First-principles data

| compound | space group | case | method | remark | result |
|---|---|---|---|---|---|
| gas-phase bond fission of SiHBrI2 yielding SiHBrI + I | - | - | B2GP-PLYP-D3(BJ)//ωB97X-D3(BJ) | not checked against measurements | 0 K bond dissociation energy 2.99 eV |
| slab model of the monoclinic ZrO2 (110) surface (P21/c, free-standing, 8 cation layers) | - | each face losing 2 O per 39 Å² and gaining 2 F for every O lost | one-shot HSE06 on r²SCAN+rVV10 orbitals and geometries | this method missed its lab check; the k-mesh can miss a band edge | bulk-referenced ionization potential (average of the two surfaces) 10.39 eV |
| Ti2Sn3 | Cmce | r²SCAN geometry, a < c < b setting | LAK | - | G/A (ballistic) across (111) 0.237 ×10¹⁵ S/m² |
| copper | Fm-3m | interstitial C paired with interstitial H, pair at 2.73 Å in a cell of 108 lattice sites, bridged by 2 host atoms, 6 Cu in the first shell of C, 6 in that of H | RPBE on rescaled r²SCAN geometries | not checked against measurements | Eb (positive if bound) -0.040 eV |
| organosilicate glass (SiCOH) with CH2 as a quarter of its bridges (modelled as Si32C16O48H32) | - | one Ar atom, at one cell's lowest site, centred 2.75 Å from the nearest atom of the undisturbed glass, closest contact Ar to H 2.84 Å, at rest | r²SCAN+rVV10 | the glass is a bond-switching model | argon partial charge from Bader analysis -0.01 e; maximum displacement magnitude among the glass matrix atoms 0.12 angstrom; deformation energy of the glass 0.00 eV |
| reaction of Ge(OH)3–OGe(OH)3 (model compound for GeO2) with HF and the H3O⁺ ion that cleaves the Ge–O linkage in water | - | reactants plus 3 explicit H2O, preformed etchant complex conc. 1 M, associative mechanism | r²SCAN-D4/SMD//B3LYP-D4 | this method missed its lab check; the change with temperature is unreliable | log10 k (Eyring, per bond, k in s⁻¹, 80 °C, 1 M preassociated etchant) 7.1 |
| amorphous indium-gallium oxide (3:1 In:Ga) | - | O atom (bonded to 2 In and 1 Ga at 1.84 to 2.15 Å) (the lower in coupling of 2 such), pristine, quenched model 3 | LAK on r²SCAN geometries | such values missed their lab check; a learned potential made the glass | electric quadrupole coupling constant C_Q of the O-17 nucleus 3.02 MHz |
| silicon carbide | P6_3mc | substitutional P on the Si site at the Si-core 90° Shockley partial in the basal plane, 4H polytype, Burgers vector 1/3⟨1-100⟩, line along ⟨11-20⟩, glide plane (0001), core structure: glide set, with the double-period reconstruction, one defect per 12.3 Å of line | HSE06 on r²SCAN geometries | the same calculation in r2SCAN missed its lab check in Si | Eb to the dislocation (Eb > 0 attractive), EF − E_VBM = 0.6 eV 0.70 eV; Eb to the dislocation (Eb > 0 attractive), EF − E_VBM = 2.91 eV 0.82 eV |